Simulation summary

crystal & symmetry & functional & bulk modulus [GPa] \\
\hline
hexagonal WTaCN & P$\bar{6}$m2 & SevenNet-0 (machine-learned potential) & 330 \\
rhombohedral GaTi$_{2}$C & R$\bar{3}$m & PET-MAD-S 1.6 (machine-learned potential) & 139 \\
hexagonal AlGaPd$_{2}$Mg$_{4}$ & P$\bar{6}$m2 & SevenNet-l3i5 (machine-learned potential) & 69 \\
cubic Rh$_{7}$Ti & Fm$\bar{3}$m & GFN1-xTB (tight binding) & 181 \\
Ag2SnPbBr6 & Cm & GGA-PBEsol & 16 \\
RuIn2 & Fddd & r2SCAN meta-GGA & 130 \\
trigonal BeCdSSe & P3m1 & GGA-PBEsol & 65 \\
monoclinic MoTiGeSi$_{3}$ & C2 & PET-OMat-S (machine-learned potential) & 164 \\
orthorhombic CuNiAl & Imma & PET-OMat-S (machine-learned potential) & 143 \\
rhombohedral Sn$_{2}$NaAgF$_{6}$ & R3 & SevenNet-0 (machine-learned potential) & 19 \\
trigonal In$_{2}$CdPt$_{9}$ & P$\bar{3}$m1 & PET-OMAD-S (machine-learned potential) & 198 \\
orthorhombic AuAg$_{3}$Sr$_{4}$P$_{2}$Sb$_{2}$ & Imm2 & PET-OMAD-S (machine-learned potential) & 54 \\
LaPtSi2 & R-3m & PET-OMAD-S (machine-learned potential) & 113 \\
tetragonal Na$_{4}$Rb$_{2}$KCsTe$_{4}$ & I4mm & GGA-PBEsol & 17 \\
Sr3La3AlGa2Si3 & C2 & PET-OMat-S (machine-learned potential) & 46 \\
orthorhombic AlNiHf$_{2}$ & Pmm2 & HSE06 hybrid DFT & 121 \\